{"formula": "tetragonal CuSn2ZnO4 (copper tin zinc oxide)", "sg": "P4mm, no. 99", "xc": "rev-vdW-DF2", "density of states within about 0.2 eV of the Fermi energy [states/eV per atom]": 0.205}
{"formula": "tetragonal Mn-Fe-Pt-Ni compound MnFePt3Ni3", "sg": "P-4m2, no. 115", "xc": "MACE-MPA-0 (machine-learned potential)", "average volume per atom [Å³/atom]": 13.3}
{"formula": "ReMoS3Se", "sg": "P3m1", "xc": "PBE", "net spin moment [μ_B/atom]": 0.09}
{"formula": "alpha-caesium tin iodide", "case": "-2% axial strain in the [001] direction", "xc": "PBEsol", "remark": "doubtful", "E(ε) − E(0) [meV/atom]": 2.763}
{"formula": "rhombohedral C2NbSi", "sg": "R3m, no. 160", "case": "+1.5% axial strain in the [1-100] direction", "xc": "r2SCAN", "density of states within about 0.2 eV of the Fermi energy [states/eV per atom]": 0.419, "mean carrier speed at the Fermi energy [10⁵ m/s]": 3.578}
{"formula": "hexagonal BrCl2Na3", "sg": "P-6m2, no. 187", "case": "(0001) in-plane biaxial strain of -1.5%", "xc": "PBEsol", "εzz (z normal to the (0001) plane) [%]": 0.659}
{"formula": "orthorhombic RhTe2 (rhodium ditelluride)", "sg": "Pnnm, no. 58", "case": "-0.5% axial strain in the [010] direction", "xc": "PBEsol", "longest Te bond length in the first coordination shell [Å]": 2.962, "mean strain normal to the load axis [%]": 0.173}
{"formula": "orthorhombic GeMoSi5W2", "sg": "Fmm2, no. 42", "case": "+2.4% biaxial strain parallel to (001), zero out-of-plane strain", "xc": "LDA", "remark": "doubtful", "density of states within about 0.2 eV of the Fermi energy [states/eV per atom]": 0.098}